Computed values

Compound, Space group, Case, Method, Remark, Calculated band gap E_g [eV], measured
NbO10TaV2, Pm, +0.5% equibiaxial strain in (100), PBE, -, 1.45, -
ScGe2SbTe5, P3m1, "+1.5% biaxial strain in the (0001) plane, other dimensions held", LDA, -, 0.40, -
cubic perovskite strontium cobaltate, -, -, RPBE, -, 0.00, -
TlI, Cmcm, -, GW (G0W0 from PBEsol), -, 2.98, band gap = 2.79 eV
Bi3GeSbTe7, P3m1, -, r²SCAN+rVV10, -, 0.65, -
GeNi3Si2, Pmm2, -, PBE, -, 0.00, -
AlN6Sc4Y, P4mm, -, PBEsol, -, 0.00, -
CoNi2Pt2Si4, P3m1, -, PBEsol, -, 0.00, -
zinc-blende titanium(IV) carbide, F-43m, -, PBEsol, -, 0.32, -
Ge2SbInTe5, P3m1, -, r2SCAN, doubtful: the gap is so narrow that the bands may be crossed or inverted, 0.11, -
ordered WS0.5Se1.5, P3m1, [1-100] axis strained uniaxially by -0.75%, rVV10, -, 0.85, -
HfO6Pb2Zr, P4mm, -, BLYP, -, 2.33, -